[r²SCAN+rVV10] As27S30Se43 glass (remark: a learned potential made the glass): density = 3.754 g/cm³, Young's modulus = 13.514 GPa, mean coordination = 2.263, mean bond length = 2.331 Å, formation energy = 0.004 eV/atom
[r²SCAN+rVV10] Ge12Se29Si21Te38 glass (remark: a learned potential made the glass): density = 4.26 g/cm³